Relaxed structures from a DFT study of interstitial O at the As core of the Frank partial of vacancy type in GaAs (F-43m)

They can include metastable forms and reference structures, such as a clean host or a free molecule. Learned potentials proposed many of the starting structures, and made any amorphous part.

The defect in the dipole's cell (As308Ga308O, charge +2), relaxed in r2SCAN:
617
Lattice="21.3215 -21.2769 -1.8854 20.0624 21.2769 1.9412 0 0 16.0337" pbc="T T T"
Ga 10.26 -3.676 -0.052
Ga 23.947 -14.334 0.043
As 23.984 -11.873 0.036
Ga 26.311 -11.051 -0.004
As 26.299 -8.592 0.02
As 19.378 -8.492 0.048
Ga 21.702 -7.753 0.041
Ga 28.541 -7.613 -0.005
Ga 14.817 -7.404 0.047
As 33.07 -7.442 0.027
Ga 7.86 -6.669 0.038
Ga 35.274 -6.244 0.049
As 21.707 -5.307 0.041
As 28.51 -5.206 0.021
As 14.848 -4.972 0.044
Ga 24.01 -4.548 0.032
As 7.895 -4.201 0.027
Ga 30.549 -3.875 0.032
As 35.278 -3.722 0.047
Ga 3.337 -2.981 0.03
As 24.099 -2.113 0.03
Ga 29.537 -1.694 0.035
Ga 26.363 -1.227 0.015
Ga 12.627 -0.743 0.044
As 3.47 -0.498 0.049
As 37.706 -0.347 0.046
As 19.104 -18.335 0.088
Ga 21.489 -17.573 0.091
As 21.59 -15.111 0.063
Ga 16.947 -14.092 0.066
As 17.002 -11.625 0.054
Ga 19.349 -10.943 0.054
Ga 12.434 -10.413 0.069
As 12.448 -7.958 0.076
Ga 17.193 -4.341 0.06
Ga 37.636 -2.841 0.052
As 17.251 -1.92 0.081
Ga 19.568 -1.178 0.065
Ga 10.862 3.302 0.699
As 12.679 1.59 0.935
Ga 9.527 7.46 1.729
As 9.574 9.961 1.809
As 7.401 6.122 1.902
As 14.076 7.691 1.904
As 16.317 11.044 1.948
Ga 11.694 11.345 1.908
As 25.134 -15.151 2.045
Ga 27.478 -14.299 2
As 27.492 -11.802 2.013
Ga 22.822 -11.041 2.043
Ga 29.715 -10.659 1.957
As 22.841 -8.583 2.045
As 29.776 -8.188 2.003
Ga 25.153 -7.773 2.027
As 8.958 -7.583 2.049
Ga 31.892 -6.774 2.029
As 25.148 -5.32 2.036
Ga 27.405 -4.387 2.022
As 31.886 -4.266 2.034
Ga 13.726 -4.156 2.047
As 4.483 -3.864 2.032
Ga 6.867 -3.228 2.042
Ga 34.052 -2.924 2.043
As 27.716 -1.955 2.03
As 13.707 -1.751 2.031
Ga 23.003 -1.255 2.045
As 7.12 -0.725 2.047
As 34.062 -0.299 2.037
Ga 4.783 0.287 2.022
Ga 38.942 0.462 2.049
Ga 31.869 0.996 2.028
As 23.012 1.173 2.047
Ga 25.315 1.95 2.034
As 4.976 2.791 2.015
Ga 7.386 3.547 2.038
As 32.157 3.477 2.018
Ga 34.541 4.035 2.019
As 25.309 4.357 2.022
Ga 27.654 4.923 2.018
Ga 20.847 5.308 2.031
As 34.655 6.521 2.006
As 27.733 7.355 2.002
As 20.859 7.745 1.998
Ga 30.111 7.857 2.003
Ga 23.176 8.478 1.998
Ga 16.343 8.606 1.968
As 30.13 10.313 1.993
As 23.193 10.919 1.981
Ga 25.534 11.591 1.985
Ga 18.626 11.874 1.964
As 25.557 14.036 1.974
As 18.637 14.327 1.952
Ga 20.976 15.099 1.963
As 21.032 17.558 1.956
As 22.68 -18.407 2.096
Ga 17.934 -17.479 2.088
As 18.065 -14.999 2.073
Ga 20.426 -14.267 2.068
As 20.484 -11.804 2.059
As 13.553 -11.339 2.063
Ga 15.905 -10.721 2.065
As 15.927 -8.273 2.062
Ga 18.274 -7.628 2.06
Ga 11.309 -6.991 2.053
As 18.299 -5.191 2.063
As 11.317 -4.504 2.052
Ga 20.614 -4.46 2.054
As 20.695 -2.023 2.056
Ga 16.09 -1.099 2.064
As 16.263 1.303 2.081
Ga 18.543 2.1 2.061
As 18.549 4.529 2.057
Ga 13.984 5.306 2.184
As 11.587 4.715 2.758
As 12.775 1.469 3.424
As 10.828 6.9 3.687
Ga 12.902 8.294 3.908
As 12.896 10.722 3.924
Ga 15.139 11.787 3.95
As 15.148 14.26 3.939
As 17.497 17.603 3.945
As 19.957 20.877 3.947
As 23.971 -11.876 4.049
Ga 26.287 -11.046 4.025
As 26.291 -8.588 4.032
As 12.452 -7.946 4.036
Ga 28.526 -7.6 4.002
As 33.072 -7.455 4.034
As 28.504 -5.198 4.023
Ga 24.012 -4.552 4.048
Ga 30.548 -3.875 4.032
As 35.276 -3.728 4.044
Ga 3.34 -2.974 4.026
Ga 29.534 -1.696 4.014
Ga 19.57 -1.172 4.048
Ga 26.36 -1.234 4.047
As 3.482 -0.488 4.002
As 37.703 -0.348 4.05
Ga 1.147 0.397 3.993
As 30.529 0.499 4.037
Ga 35.354 0.522 4.032
Ga 21.884 2.017 4.044
Ga 15.099 2.124 4.018
As 35.617 3.053 4.027
Ga 3.746 3.651 3.99
As 28.736 4.112 4.042
As 21.929 4.451 4.039
Ga 31.125 4.475 4.035
Ga 24.237 5.191 4.042
As 31.216 6.932 4.013
Ga 33.579 7.478 4.014
As 24.283 7.619 4.001
As 17.444 7.792 3.987
Ga 26.624 8.268 3.985
Ga 19.749 8.595 3.998
As 26.648 10.701 3.983
As 19.755 11.038 3.974
Ga 29.022 11.234 3.995
Ga 22.083 11.791 3.982
As 22.114 14.244 3.97
Ga 24.466 14.944 3.981
Ga 17.467 15.135 3.953
Ga 19.863 18.399 3.955
As 19.105 -18.336 4.094
Ga 21.489 -17.576 4.097
As 21.587 -15.114 4.072
Ga 23.943 -14.337 4.056
Ga 16.948 -14.095 4.079
As 17.005 -11.627 4.076
Ga 19.353 -10.943 4.069
Ga 12.441 -10.401 4.052
As 19.379 -8.491 4.07
Ga 21.705 -7.755 4.057
Ga 14.818 -7.386 4.071
Ga 7.857 -6.667 4.057
Ga 35.274 -6.251 4.052
As 21.707 -5.308 4.064
As 14.843 -4.949 4.074
Ga 17.193 -4.334 4.066
As 7.89 -4.196 4.066
Ga 37.633 -2.844 4.059
As 24.094 -2.116 4.059
As 17.254 -1.912 4.051
Ga 12.682 -0.869 4.07
Ga 8.22 0.06 4.142
As 26.389 1.147 4.057
As 19.585 1.261 4.08
As 8.552 2.563 4.093
As 15.19 4.513 4.107
Ga 17.464 5.367 4.061
Ga 10.255 -3.682 4.154
Ga 11.025 2.952 4.357
As 10.329 -1.254 4.774
Ga 28.608 1.823 4.803
Ga 9.507 7.368 5.782
As 9.593 9.896 5.821
As 7.332 6.145 5.889
As 13.991 7.516 5.943
Ga 11.687 11.331 5.92
Ga 27.472 -14.302 6.033
As 27.492 -11.802 6.028
Ga 29.711 -10.65 5.956
As 29.775 -8.179 5.994
Ga 25.16 -7.774 6.047
Ga 31.891 -6.766 6.03
As 25.155 -5.322 6.05
Ga 27.415 -4.394 6.038
As 31.885 -4.257 6.037
As 4.458 -3.86 6.037
Ga 34.067 -2.939 6.048
As 27.739 -1.962 6.04
As 34.123 -0.33 6.044
Ga 4.647 0.328 6.025
Ga 31.929 0.874 6.036
As 4.938 2.813 5.999
As 32.156 3.412 6.027
Ga 7.343 3.604 6.032
Ga 34.528 4.026 6.03
As 25.342 4.337 6.033
Ga 27.675 5.055 6.025
Ga 20.837 5.302 6.043
As 34.655 6.513 6.021
As 27.718 7.451 6.009
As 20.871 7.74 5.996
Ga 30.114 7.875 6.011
Ga 16.26 8.528 5.983
Ga 23.185 8.481 6.001
As 30.138 10.327 6.002
As 23.197 10.92 5.987
As 16.285 10.986 5.959
Ga 25.541 11.573 5.994
Ga 18.6 11.848 5.973
As 25.56 14.024 5.987
As 18.624 14.308 5.96
Ga 20.968 15.092 5.969
As 21.032 17.554 5.959
As 22.679 -18.405 6.107
Ga 17.937 -17.481 6.097
As 25.127 -15.148 6.066
As 18.066 -15.002 6.083
Ga 20.426 -14.27 6.078
As 20.489 -11.807 6.072
As 13.544 -11.312 6.072
Ga 22.827 -11.043 6.064
Ga 15.899 -10.707 6.081
As 22.847 -8.586 6.059
As 15.915 -8.252 6.089
As 8.975 -7.59 6.057
Ga 18.263 -7.613 6.076
Ga 11.357 -7.105 6.065
As 18.276 -5.173 6.086
As 11.405 -4.675 6.067
Ga 20.595 -4.452 6.069
Ga 13.745 -4.045 6.075
Ga 6.821 -3.193 6.061
As 20.64 -2.015 6.08
As 13.87 -1.606 6.053
Ga 22.96 -1.259 6.061
Ga 16.215 -1.043 6.067
As 6.903 -0.657 6.083
Ga 38.951 0.46 6.054
As 22.92 1.169 6.07
As 16.128 1.364 6.094
Ga 25.208 1.909 6.05
Ga 18.446 2.114 6.068
As 18.537 4.541 6.074
Ga 14.016 5.077 6.15
As 12.058 3.499 6.536
As 10.358 -1.208 7.294
Ga 28.611 1.828 7.274
As 10.681 6.896 7.813
Ga 12.671 -0.524 7.888
Ga 12.834 8.228 7.933
As 12.876 10.68 7.927
As 15.14 14.255 7.946
As 26.303 -8.593 8.049
Ga 28.548 -7.622 8.028
As 33.067 -7.436 8.04
As 28.517 -5.213 8.035
As 7.908 -4.185 8.039
Ga 30.551 -3.874 8.042
Ga 10.266 -3.633 7.965
Ga 3.344 -2.964 8.042
Ga 29.536 -1.696 8.044
Ga 26.362 -1.231 8.036
Ga 8.319 0.178 7.953
Ga 1.148 0.399 8.029
As 30.531 0.5 8.036
As 26.397 1.15 8.034
As 35.62 3.05 8.034
Ga 3.744 3.655 7.997
As 28.739 4.122 8.013
Ga 31.128 4.48 8.016
Ga 24.23 5.188 8.021
As 31.218 6.938 8.015
Ga 33.578 7.497 8.019
As 24.28 7.617 8.01
As 17.471 7.809 7.979
Ga 26.621 8.265 8.03
Ga 19.77 8.603 7.989
As 26.646 10.697 8.009
As 19.762 11.044 7.978
Ga 29.019 11.232 8.006
Ga 15.118 11.774 7.952
Ga 22.088 11.796 7.987
As 22.113 14.248 7.977
Ga 24.462 14.947 7.983
Ga 17.463 15.134 7.959
As 17.499 17.605 7.951
Ga 19.87 18.403 7.961
As 19.984 20.882 7.952
As 19.106 -18.336 8.104
Ga 21.491 -17.574 8.109
As 21.585 -15.113 8.084
Ga 23.938 -14.335 8.074
Ga 16.951 -14.093 8.087
As 23.989 -11.875 8.067
As 17.007 -11.625 8.081
Ga 26.315 -11.051 8.061
Ga 19.353 -10.941 8.075
Ga 12.439 -10.4 8.087
As 19.382 -8.489 8.074
As 12.447 -7.94 8.098
Ga 21.706 -7.752 8.064
Ga 14.8 -7.332 8.092
Ga 7.868 -6.656 8.053
Ga 35.271 -6.244 8.061
As 21.707 -5.305 8.066
As 14.81 -4.875 8.116
Ga 24.012 -4.549 8.054
Ga 17.169 -4.294 8.09
As 35.277 -3.722 8.06
Ga 37.635 -2.842 8.066
As 24.095 -2.113 8.055
As 17.201 -1.867 8.131
Ga 19.531 -1.155 8.097
As 3.484 -0.477 8.053
As 37.706 -0.347 8.061
Ga 35.357 0.521 8.056
As 19.514 1.278 8.102
Ga 21.832 2.019 8.08
As 8.542 2.826 8.062
As 21.92 4.452 8.052
Ga 17.462 5.392 8.087
Ga 15.037 2.132 8.154
Ga 10.571 4.439 8.232
As 15.205 4.529 8.166
As 12.635 1.872 8.334
Ga 9.423 7.614 9.751
As 7.348 6.183 9.937
As 14.111 7.671 9.925
As 9.522 10.057 9.9
Ga 11.687 11.355 9.921
Ga 27.457 -14.294 10.036
As 29.779 -8.167 10.044
Ga 31.887 -6.757 10.048
Ga 27.414 -4.392 10.039
As 31.886 -4.252 10.046
As 4.497 -3.845 10.042
Ga 6.882 -3.191 10.041
As 27.725 -1.96 10.043
As 7.154 -0.675 10.025
Ga 4.795 0.304 10.029
Ga 31.873 0.996 10.043
Ga 25.298 1.952 10.048
As 4.931 2.808 10.02
As 32.16 3.477 10.035
Ga 7.305 3.608 10.033
Ga 34.544 4.035 10.036
As 25.305 4.359 10.042
Ga 27.652 4.926 10.036
As 34.658 6.522 10.024
As 27.733 7.359 10.019
As 20.865 7.748 10.004
Ga 30.113 7.861 10.021
Ga 23.181 8.482 10.009
Ga 16.361 8.613 9.974
As 30.134 10.319 10.012
As 23.199 10.924 9.994
As 16.318 11.047 9.961
Ga 25.539 11.598 10.001
Ga 18.628 11.88 9.977
As 25.566 14.045 9.989
As 18.64 14.332 9.967
Ga 20.98 15.107 9.978
As 21.038 17.566 9.971
As 22.678 -18.408 10.12
Ga 17.939 -17.483 10.107
As 25.122 -15.155 10.081
As 18.067 -15.004 10.092
Ga 20.427 -14.271 10.09
As 20.487 -11.808 10.078
As 27.525 -11.798 10.072
As 13.553 -11.333 10.079
Ga 22.824 -11.044 10.068
Ga 15.901 -10.704 10.081
Ga 29.771 -10.639 10.124
As 22.848 -8.586 10.065
As 15.921 -8.247 10.079
Ga 25.161 -7.774 10.055
As 8.97 -7.564 10.065
Ga 18.269 -7.608 10.076
Ga 11.319 -6.953 10.069
As 25.155 -5.322 10.055
As 18.285 -5.167 10.081
As 11.314 -4.457 10.07
Ga 20.604 -4.448 10.071
Ga 13.673 -3.897 10.092
Ga 34.053 -2.918 10.057
As 20.673 -2.009 10.077
As 13.562 -1.42 10.094
Ga 22.986 -1.25 10.063
Ga 16.006 -1.007 10.113
As 34.066 -0.297 10.052
Ga 38.945 0.463 10.063
As 22.986 1.178 10.062
Ga 18.405 2.116 10.122
As 18.534 4.544 10.092
Ga 14.009 5.283 10.14
Ga 20.836 5.31 10.06
As 16.081 1.389 10.207
As 11.6 4.73 10.516
As 10.908 6.907 11.534
Ga 12.939 8.357 11.9
As 12.891 10.777 11.944
As 12.448 -7.933 12.048
Ga 28.532 -7.588 12.041
As 33.08 -7.413 12.048
Ga 3.345 -2.971 12.037
Ga 29.54 -1.695 12.034
As 3.484 -0.49 12.005
Ga 1.151 0.396 12.007
Ga 35.358 0.523 12.049
As 8.472 2.564 12.031
As 35.62 3.053 12.045
Ga 3.743 3.644 12.022
As 31.218 6.936 12.03
Ga 33.581 7.483 12.03
As 24.283 7.624 12.017
As 17.475 7.812 11.994
Ga 26.625 8.276 12.002
Ga 19.775 8.604 12.006
As 26.654 10.71 11.999
As 19.766 11.05 11.987
Ga 29.029 11.25 12.011
Ga 15.141 11.808 11.956
Ga 22.093 11.802 11.994
As 15.152 14.277 11.953
As 22.124 14.257 11.984
Ga 24.477 14.959 11.994
Ga 17.472 15.146 11.966
As 17.5 17.611 11.959
Ga 19.867 18.405 11.969
As 19.961 20.881 11.96
As 19.108 -18.338 12.116
Ga 21.493 -17.58 12.124
As 21.588 -15.117 12.097
Ga 23.941 -14.339 12.087
Ga 16.947 -14.098 12.092
As 23.974 -11.877 12.075
As 17.005 -11.631 12.081
Ga 26.294 -11.055 12.058
Ga 19.35 -10.942 12.08
Ga 12.444 -10.391 12.067
As 26.299 -8.592 12.059
As 19.381 -8.491 12.075
Ga 21.705 -7.753 12.068
Ga 14.801 -7.328 12.067
Ga 7.856 -6.657 12.069
Ga 35.279 -6.231 12.066
As 21.71 -5.307 12.07
As 28.503 -5.189 12.05
As 14.812 -4.871 12.06
Ga 24.014 -4.548 12.06
Ga 17.173 -4.301 12.081
As 7.886 -4.186 12.072
Ga 30.553 -3.875 12.053
As 35.28 -3.714 12.06
Ga 37.637 -2.836 12.075
As 24.099 -2.113 12.065
As 17.207 -1.877 12.071
Ga 19.534 -1.158 12.066
Ga 26.366 -1.232 12.057
As 37.708 -0.343 12.066
As 30.534 0.5 12.052
As 26.398 1.148 12.06
As 19.545 1.274 12.097
Ga 21.854 2.022 12.058
As 28.74 4.117 12.058
As 15.136 4.548 12.141
As 21.921 4.456 12.064
Ga 31.128 4.479 12.051
Ga 24.233 5.194 12.062
Ga 17.428 5.385 12.087
Ga 10.251 -3.667 12.173
Ga 8.213 0.058 12.156
Ga 14.866 2.167 12.226
Ga 12.599 -0.519 12.268
Ga 10.863 3.214 12.308
As 10.303 -1.254 12.812
Ga 28.614 1.827 12.812
As 12.628 1.757 13.134
Ga 9.68 6.455 13.591
O 10.527 4.58 13.715
Ga 29.797 -10.665 13.891
As 7.297 6.004 13.899
As 14.116 7.725 13.933
As 9.741 9.794 13.87
Ga 11.617 11.387 13.924
As 27.545 -11.812 14.031
As 29.787 -8.187 14.026
Ga 31.888 -6.762 14.05
As 4.927 2.761 14.035
As 32.157 3.413 14.043
Ga 7.334 3.501 14.019
Ga 34.529 4.026 14.047
As 25.348 4.34 14.046
Ga 27.679 5.06 14.04
As 34.654 6.513 14.036
As 27.719 7.457 14.026
As 20.869 7.744 14.017
Ga 30.115 7.881 14.027
Ga 23.185 8.483 14.02
Ga 16.376 8.635 13.988
As 30.14 10.335 14.018
As 23.196 10.922 14.003
As 16.325 11.066 13.972
Ga 25.541 11.577 14.009
Ga 18.634 11.887 13.986
As 25.561 14.029 14.002
As 18.642 14.338 13.975
Ga 20.982 15.107 13.984
As 21.039 17.565 13.974
As 22.692 -18.408 14.135
Ga 17.934 -17.482 14.115
As 25.159 -15.156 14.08
As 18.063 -15.003 14.099
Ga 20.422 -14.27 14.095
Ga 27.52 -14.315 14.057
As 20.482 -11.807 14.085
As 13.542 -11.313 14.084
Ga 22.817 -11.04 14.074
Ga 15.897 -10.712 14.078
As 22.845 -8.583 14.071
As 15.916 -8.26 14.063
Ga 25.156 -7.768 14.057
As 8.971 -7.587 14.071
Ga 18.264 -7.619 14.077
Ga 11.355 -7.108 14.082
As 25.154 -5.317 14.063
As 18.281 -5.181 14.076
As 11.407 -4.682 14.078
Ga 20.599 -4.457 14.072
Ga 27.411 -4.382 14.057
As 31.886 -4.252 14.062
Ga 13.745 -4.032 14.101
As 4.447 -3.871 14.054
Ga 6.81 -3.214 14.07
Ga 34.068 -2.937 14.068
As 20.649 -2.02 14.071
As 27.743 -1.954 14.057
As 13.835 -1.594 14.117
Ga 22.968 -1.26 14.064
Ga 16.184 -1.042 14.118
As 6.873 -0.691 14.079
As 34.126 -0.328 14.062
Ga 4.62 0.292 14.05
Ga 38.954 0.46 14.073
Ga 31.932 0.874 14.053
As 22.938 1.168 14.06
Ga 25.221 1.912 14.051
Ga 18.45 2.113 14.118
As 18.512 4.543 14.096
Ga 20.82 5.306 14.065
As 16.131 1.369 14.167
Ga 14.103 5.347 14.161
As 11.775 4.803 15.022
As 10.313 -1.243 15.337
Ga 28.614 1.829 15.284
As 10.873 7.025 15.683
Ga 12.939 8.415 15.899
As 12.903 10.818 15.923
Ga 8.238 0.06 15.999
As 26.4 1.153 16.045
Ga 3.766 3.644 16.029
As 28.74 4.122 16.027
Ga 31.129 4.48 16.031
Ga 24.237 5.191 16.033
As 31.217 6.938 16.03
Ga 33.577 7.497 16.033
As 24.279 7.62 16.029
As 17.465 7.802 16.009
Ga 26.62 8.267 16.048
Ga 19.767 8.595 16.017
As 26.644 10.698 16.025
As 19.759 11.04 15.996
Ga 29.016 11.235 16.022
Ga 15.154 11.828 15.974
Ga 22.085 11.79 16.006
As 22.108 14.242 15.994
As 15.157 14.294 15.964
Ga 24.456 14.939 16
Ga 17.478 15.154 15.978
As 17.506 17.619 15.969
Ga 19.877 18.409 15.979
As 19.989 20.885 15.97
Ga 1.145 0.396 16.053
As 30.532 0.501 16.051
Ga 35.356 0.521 16.075
As 19.599 1.255 16.087
Ga 21.894 2.016 16.082
As 8.537 2.593 16.094
As 35.618 3.05 16.052
As 21.929 4.451 16.06
Ga 17.426 5.374 16.111
Ga 15.036 2.143 16.216
As 15.117 4.542 16.198
